{"compound": "cubic Ca2Nb2O7", "space_group": "Fd-3m", "method": "HSE06 with spin-orbit coupling", "offset of the lowest direct bandgap above the fundamental bandgap (HSE06 hybrid functional with spin–orbit interaction) [eV]": 0.00, "SOC-induced band gap narrowing (HSE06) [eV]": 0.01}